Computed values

| Crystal | Symmetry | Case | Theory | Result | experiment |
|---|---|---|---|---|---|
| Nb2Mo3Ru3 | Cmmm | - | r²SCAN | crystallographic density D_x 10.41 g/cm3; average nearest-neighbour interatomic distance 2.666 Å; unit-cell parameter a 6.457 Å; lattice parameter b 8.852 Å; c lattice constant 4.335 Å; d_avg (Mo site to first-shell neighbours) 2.856 Å | - |
| FePtP6 | C2/m | - | r²SCAN | crystallographic density D_x 5.888 g/cm3; average nearest-neighbour interatomic distance 2.232 Å; unit-cell parameter a 11.12 Å; lattice parameter b 7.889 Å; c lattice constant 7.901 Å; lattice parameter β (conventional cell) 134.7 ° | - |
| Li2InICl2 | I-42m | - | HSE | crystallographic density D_x 3.319 g/cm3; average nearest-neighbour interatomic distance 2.616 Å; unit-cell parameter a 5.776 Å; c lattice constant 19.59 Å; average of the 8 shortest interatomic distances from the In site 3.553 Å | - |
| Ba2AlTaO6 (barium aluminum tantalate) | Fm-3m | - | HSE | crystallographic density D_x 7.632 g/cm3; average nearest-neighbour interatomic distance 2.145 Å; unit-cell parameter a 7.956 Å; average of the 6 shortest interatomic distances from the Al site 1.974 Å | - |
| AgAu4Sn | F-43m | - | GGA-PBEsol | crystallographic density D_x 14.66 g/cm3; average nearest-neighbour interatomic distance 2.881 Å; unit-cell parameter a 7.717 Å; average of the 6 shortest interatomic distances from the Au site 2.729 Å | - |
| Cu2GaBSe4 | Ama2 | - | GGA-PBEsol | crystallographic density D_x 5.669 g/cm3; average nearest-neighbour interatomic distance 2.188 Å; unit-cell parameter a 7.636 Å; lattice parameter b 7.651 Å; c lattice constant 10.50 Å; average of the 4 shortest interatomic distances from the Cu site 2.386 Å | - |
| Pd2CuIn2 | I4/mmm | - | GGA-PBEsol | crystallographic density D_x 10.19 g/cm3; average nearest-neighbour interatomic distance 2.714 Å; unit-cell parameter a 3.394 Å; c lattice constant 14.32 Å; average of the 12 shortest interatomic distances from the Pd site 2.901 Å | - |
| La4PdCuZn2 | P-6m2 | - | rVV10 | crystallographic density D_x 6.458 g/cm3; average nearest-neighbour interatomic distance 2.883 Å; unit-cell parameter a 4.534 Å; average of the 6 shortest interatomic distances from the La site 3.148 Å | - |
| Zr3Co3Zn2Hg | Amm2 | Pm-type order, 50% pairs of dissimilar atoms | r²SCAN | crystallographic density D_x 8.931 g/cm3; average nearest-neighbour interatomic distance 2.592 Å; unit-cell parameter a 6.592 Å; lattice parameter b 12.33 Å; c lattice constant 7.152 Å | - |
| RuIrNi2Cu8 | I4/mmm | - | r²SCAN | crystallographic density D_x 10.81 g/cm3; average nearest-neighbour interatomic distance 2.504 Å; unit-cell parameter a 3.620 Å; c lattice constant 21.54 Å; average of the 12 shortest interatomic distances from the Ir site 2.621 Å | - |
| VSn2PtS8 | P2/m | - | r²SCAN+rVV10 | crystallographic density D_x 4.941 g/cm3; average nearest-neighbour interatomic distance 2.477 Å; unit-cell parameter a 6.197 Å; lattice parameter b 3.554 Å; c lattice constant 11.29 Å; lattice parameter β (conventional cell) 90.07 ° | - |
| CsCdGaP2 | C2/m | - | r²SCAN | crystallographic density D_x 4.388 g/cm3; average nearest-neighbour interatomic distance 2.694 Å; unit-cell parameter a 13.65 Å; lattice parameter b 4.154 Å; c lattice constant 10.19 Å; lattice parameter β (conventional cell) 98.74 ° | - |
| PtAl | R-3m | - | r²SCAN | crystallographic density D_x 12.47 g/cm3; average nearest-neighbour interatomic distance 2.625 Å; unit-cell parameter a 2.910 Å; c lattice constant 12.10 Å; average of the 12 shortest interatomic distances from the Al site 2.767 Å | PtAl (P213): density 12.8 g/cm³ (X-ray) |
| P3AsS6 | P21/m | - | rev-vdW-DF2 | crystallographic density D_x 2.898 g/cm3; average nearest-neighbour interatomic distance 2.239 Å; unit-cell parameter a 10.60 Å; lattice parameter b 3.460 Å; c lattice constant 11.62 Å; lattice parameter β (conventional cell) 104.5 ° | - |
| KNaSrCaCl6 | R3 | - | HSE | crystallographic density D_x 2.211 g/cm3; average nearest-neighbour interatomic distance 2.815 Å; unit-cell parameter a 7.370 Å; c lattice constant 19.27 Å; average of the 4 shortest interatomic distances from the Cl site 2.931 Å | - |
| BaAg2TiSSe3 | Cm | - | r²SCAN | crystallographic density D_x 5.255 g/cm3; average nearest-neighbour interatomic distance 2.530 Å; unit-cell parameter a 8.461 Å; lattice parameter b 10.06 Å; c lattice constant 6.483 Å; lattice parameter β (conventional cell) 129.9 ° | - |